DFT results

crystal & system & method & remark & result \\
\hline
amorphous TiO2 with 4.1 OH per nm² & reaction O-H* + HfCl4 → O-HfCl3* + HCl, 1.46 nm² cell, gas at 10 Pa & transition-state theory on ωB97M-V//r²SCAN+rVV10 & r2SCAN+rVV10 missed its lab check on sticking probabilities; one patch of a glass that a learned potential made; with estimated vibrations & Arrhenius activation energy for reaction from the adsorbed state (250 °C) 0.65 eV; log10(k/s⁻¹) from the adsorbed state at 250 °C 6.7; log10(k_rev/s⁻¹) at 250 °C 10.0; log10 of the reaction probability at 250 °C 0.0 \\
clean (100)-oriented TiN surface & reaction [C4H4N]* + Ru(EtCp)2 → EtCp* + [C4H4N]Ru(EtCp)* (Ru(EtCp)2 = bis(ethylcyclopentadienyl)ruthenium) at a full inhibitor layer of pyrrole (bound by pyrrole → C4H4N* + ½ H2; 3.9 per nm²), 1.78 nm² surface unit cell, gas-phase pressure of 10 Pa & transition-state theory on r²SCAN+rVV10 & not checked against measurements; from a constrained structure, not a true saddle; the constraint may raise the top; with estimated vibrations & Arrhenius activation energy for reaction from the adsorbed state (250 °C) 2.40 eV; log10 of the frequency factor for reaction of the adsorbed molecule in s⁻¹ at 250 °C 13.5; log10(k/s⁻¹) from the adsorbed state at 250 °C -9.7; log10(k_rev/s⁻¹) at 250 °C 8.3; base-10 logarithm of the per-site forward rate in s⁻¹ at 250 °C, assuming no reverse reaction -20.0 \\
bare tungsten(110) & reaction Mo(cht)(CO)3 → C10H7MoO3* + H* (by C-H scission; Mo(cht)(CO)3 = tricarbonyl(cycloheptatriene)molybdenum), 1.13 nm² surface unit cell, gas-phase pressure of 10 Pa & transition-state theory on r²SCAN+rVV10 & this method missed its lab check on sticking probabilities; the adsorbed molecule has a nearly broken bond & Arrhenius activation energy for reaction from the adsorbed state (250 °C) 0.33 eV; log10 of the frequency factor for reaction of the adsorbed molecule in s⁻¹ at 250 °C 12.9; log10(k/s⁻¹) from the adsorbed state at 250 °C 9.7 \\
hydroxylated m-ZrO2(-111) with 4.5 bridging OH/nm² & reaction O-H* + Hf(NMe2)4 → O-Hf(NMe2)3* + HNMe2 (Hf(NMe2)4 = tetrakis(dimethylamido)hafnium) at a full inhibitor layer of trimethoxy(propyl)silane (bound by Si(nPr)(OMe)3 + H* → SiC5H13O2* + CH4O; 2.3 per nm²), 1.33 nm² surface unit cell, gas-phase pressure of 10 Pa & transition-state theory on r²SCAN+rVV10 & not checked against measurements; from a constrained structure, not a true saddle; with estimated vibrations & Arrhenius activation energy for reaction from the adsorbed state (250 °C) 3.65 eV; log10 of the frequency factor for reaction of the adsorbed molecule in s⁻¹ at 250 °C 7.1; log10(k/s⁻¹) from the adsorbed state at 250 °C -28.1; log10 of the reaction probability at 250 °C -41.8 \\
a-Si3N4 with 4.3 NH2/nm² and 4.3 NH/nm² & reaction [C2H2O2]H* + RuO4 → [C2H2O2]ORuO2(OH)* at a full inhibitor layer of acetic acid (bound by AcOH + NH2* → C2H3O2* + NH3; 4.3 per nm²), 1.16 nm² surface unit cell, gas-phase pressure of 10 Pa & transition-state theory on r²SCAN+rVV10 & not checked against measurements; from a constrained structure, not a true saddle; its edge-sharing tetrahedra may be unusually reactive; one patch of a glass that a learned potential made; the slab has a lower form; with estimated vibrations & Arrhenius activation energy for reaction from the adsorbed state (250 °C) 1.00 eV; log10 of the frequency factor for reaction of the adsorbed molecule in s⁻¹ at 250 °C 11.4; log10(k/s⁻¹) from the adsorbed state at 250 °C 1.7; log10(k_rev/s⁻¹) at 250 °C -2.1; log10 of the reaction probability at 250 °C -8.4 \\
bare molybdenum(110) & reaction MoCl5 → MoCl4* + Cl* at a full inhibitor layer of imidazole (bound by imidazole → C3H3N2* + ½ H2; 5.9 per nm²), 1.54 nm² surface unit cell, gas-phase pressure of 10 Pa & transition-state theory on optB88-vdW//r²SCAN+rVV10 & not checked against measurements; each molecule is taken to wait as the bound ion; the adsorbed precursor is ionized, so this holds only at about one per cell; with estimated vibrations & Arrhenius activation energy for reaction from the adsorbed state (400 °C) 2.01 eV; log10(k/s⁻¹) from the adsorbed state at 400 °C -3.1; base-10 logarithm of the per-site forward rate in s⁻¹ at 400 °C, assuming no reverse reaction -3.1 \\
Cu2O(100) with 5.6 bridging OH per nm² (a model of copper's native oxide) & reaction [C6H6N]* + Hf(NMe2)4 → NMe2* + [C6H6N]Hf(NMe2)3 (Hf(NMe2)4 = tetrakis(dimethylamido)hafnium) at a full inhibitor layer of aniline (bound by aniline + OH* → C6H6N* + H2O; 4.2 per nm²), 1.43 nm² cell, gas at 10 Pa & transition-state theory on rev-vdW-DF2//r²SCAN+rVV10 & not checked against measurements; a surface atom is drawn up, over an unknown barrier; an inhibitor lifts off the surface, over an unknown barrier; from a constrained structure, not a true saddle; with estimated vibrations & Arrhenius activation energy for reaction from the adsorbed state (250 °C) 3.90 eV; log10(k/s⁻¹) from the adsorbed state at 250 °C -27.6; log10 of the reaction probability at 250 °C -41.9 \\
a-HfO2 with an OH site density of 6.7 sites/nm² & reaction O-H* + Hf(NO3)4 → O-Hf(NO3)3* + HNO3, 1.19 nm² surface unit cell, gas-phase pressure of 10 Pa & transition-state theory on HSE06-D3(BJ)//r²SCAN+rVV10 & r2SCAN+rVV10 missed its lab check on sticking probabilities; a lower, reacted state exists; one patch of a glass that a learned potential made & Arrhenius activation energy for reaction from the adsorbed state (250 °C) 1.00 eV; log10(k/s⁻¹) from the adsorbed state at 250 °C 3.4; log10(k_rev/s⁻¹) at 250 °C 9.7; log10 of the reaction probability at 250 °C 0.0 \\
a-SiO2 with an OH site density of 4.1 sites/nm² & reaction O-H* + SiMe2(tBu)(NMe2) → O-SiMe2(tBu)* + HNMe2 (SiMe2(tBu)(NMe2) = (tert-butyl)(dimethylamino)dimethylsilane), 1.45 nm² surface unit cell, gas-phase pressure of 10 Pa & transition-state theory on ωB97M-V//r²SCAN+rVV10 & r2SCAN+rVV10 missed its lab check on sticking probabilities; a lower path may exist; one patch of a glass that a learned potential made; the slab has a lower form & Arrhenius activation energy for reaction from the adsorbed state (250 °C) 0.77 eV; log10(k/s⁻¹) from the adsorbed state at 250 °C 4.6; log10(k_rev/s⁻¹) at 250 °C -1.9; log10 of the reaction probability at 250 °C -5.6 \\
bare Co(0001) & reaction Ru(EtCp)2 → C14H17Ru* + H* (by C-H scission; Ru(EtCp)2 = bis(ethylcyclopentadienyl)ruthenium) at a full inhibitor layer of (dimethylamino)trimethylsilane (bound by SiMe3(NMe2) → SiC5H14N* + ½ H2; 2.0 per nm²), 1.47 nm² cell, gas at 10 Pa & transition-state theory on rev-vdW-DF2//r²SCAN+rVV10 & not checked against measurements; the inhibitors move aside, over an unknown barrier; with estimated vibrations & Arrhenius activation energy for reaction from the adsorbed state (250 °C) 0.91 eV; log10(k/s⁻¹) from the adsorbed state at 250 °C 4.3; log10(k_rev/s⁻¹) at 250 °C 8.1; log10 of the reaction probability at 250 °C -7.4 \\
bare copper(111) & reaction triazole → C2H2N3* + H* (by N-H scission; triazole = 1,2,4-triazole), 0.88 nm² surface unit cell, gas-phase pressure of 10 Pa & transition-state theory on optB88-vdW//r²SCAN+rVV10 & r2SCAN+rVV10 missed its lab check on sticking probabilities & Arrhenius activation energy for reaction from the adsorbed state (250 °C) 0.89 eV; log10(k/s⁻¹) from the adsorbed state at 250 °C 4.5; log10(k_rev/s⁻¹) at 250 °C 3.3; log10 of the reaction probability at 250 °C -5.3 \\
a-Al2O3 with an OH site density of 7.2 sites/nm² & reaction O-H* + Mo(NtBu)2(NMe2)2 → O-Mo(NtBu)2(NMe2)* + HNMe2 (Mo(NtBu)2(NMe2)2 = bis(tert-butylimido)bis(dimethylamido)molybdenum) at a full inhibitor layer of bis(dimethylamino)dimethylsilane (bound by SiMe2(NMe2)2 + H* → SiC4H12N* + C2H7N; 1.8 per nm²), 1.11 nm² surface unit cell, gas-phase pressure of 10 Pa & transition-state theory on optB88-vdW//r²SCAN+rVV10 & not checked against measurements; an unconfirmed saddle; crowded by its periodic images; one patch of a glass that a learned potential made; the slab has a lower form; with estimated vibrations & Arrhenius activation energy for reaction from the adsorbed state (250 °C) 1.17 eV; log10(k/s⁻¹) from the adsorbed state at 250 °C -1.8 \\
bare ruthenium(0001) & reaction TiCl4 → TiCl3* + Cl* at a full inhibitor layer of (dimethylamino)trimethylsilane (bound by SiMe3(NMe2) → SiC5H14N* + ½ H2; 1.9 per nm²), less one molecule per cell,, 1.57 nm² surface unit cell, gas-phase pressure of 10 Pa & transition-state theory on rev-vdW-DF2//r²SCAN+rVV10 & not checked against measurements; an unconfirmed saddle; with estimated vibrations & Arrhenius activation energy for reaction from the adsorbed state (250 °C) 0.61 eV; log10(k/s⁻¹) from the adsorbed state at 250 °C 7.2; log10(k_rev/s⁻¹) at 250 °C 11.1; base-10 logarithm of the per-site forward rate in s⁻¹ at 250 °C, assuming no reverse reaction 4.2 \\
H/Si(100)-(2×1) at one H per dimer atom & reaction PH3 → PH2* + H* (opening one of the surface's Si-Si bonds), 1.18 nm² surface unit cell, gas-phase pressure of 10 Pa & transition-state theory on optB88-vdW//r²SCAN+rVV10 & r2SCAN+rVV10 missed its lab check on sticking probabilities & Arrhenius activation energy for reaction from the adsorbed state (250 °C) 1.45 eV; log10(k/s⁻¹) from the adsorbed state at 250 °C -2.5; log10(k_rev/s⁻¹) at 250 °C -3.2; base-10 logarithm of the per-site forward rate in s⁻¹ at 250 °C, assuming no reverse reaction -10.9 \\
bare TiSi2(001) in the C54 phase & reaction Ru(tmm)(CO)3 → Ru(tmm)(CO)2* + CO* (Ru(tmm)(CO)3 = tricarbonyl(trimethylenemethane)ruthenium) at a full inhibitor layer of aniline (bound by aniline → C6H6N* + H*; 4.5 per nm²), less one molecule per cell,, 1.57 nm² surface unit cell, gas-phase pressure of 10 Pa & transition-state theory on optB88-vdW//r²SCAN+rVV10 & not checked against measurements; a spectator ligand has slipped on or left its metal; from a constrained structure, not a true saddle; other bonds change too; the inhibitors move aside, over an unknown barrier; the slab has a lower form; the top may be a constrained point on the way into the layer; with estimated vibrations & Arrhenius activation energy for reaction from the adsorbed state (250 °C) 1.57 eV; log10(k/s⁻¹) from the adsorbed state at 250 °C -3.6; log10(k_rev/s⁻¹) at 250 °C 9.9; base-10 logarithm of the per-site forward rate in s⁻¹ at 250 °C, assuming no reverse reaction -10.2 \\
amorphous Si2N2O with surface coverages of 1.7 nm⁻² for NH2, 3.4 nm⁻² for OH and 3.4 nm⁻² for NH & reaction N-H* + BCl3 → N-BCl2* + HCl, 1.18 nm² surface unit cell, gas-phase pressure of 10 Pa & transition-state theory on ωB97M-V//r²SCAN+rVV10 & r2SCAN+rVV10 missed its lab check on sticking probabilities; includes a surface proton's move; its edge-sharing tetrahedra may be unusually reactive; one patch of a glass that a learned potential made; the slab has a lower form; with estimated vibrations & Arrhenius activation energy for reaction from the adsorbed state (250 °C) 0.72 eV; log10(k/s⁻¹) from the adsorbed state at 250 °C 6.3 \\